Calculated properties

optB88-vdW//rev-vdW-DF2 predicts that BH2 adsorbed on the Ru (10-15) facet (remark: the same calculation in rev-vdW-DF2 missed its lab check) has a formation energy (against BH3(g) and H2(g)) of -2.46 eV. r2SCAN+rVV10//rev-vdW-DF2 predicts that H* on Mo(110) with 3.6 pre-adsorbed Br* per nm² (simulation cell of 1.12 nm² in the surface plane) (remark: the same calculation in rev-vdW-DF2 missed its lab check on clean surfaces) has a formation energy (against H2(g)) of -0.79 eV and a change in adsorption energy from the clean surface (positive if weaker) of 0.02 eV.